gaseous BeBr2, name: beryllium dibromide by ωB97X-D3(BJ) => distance from the beryllium centre to a ligand bromine atom 1.952 Å, Br–Be–Br angle 180 °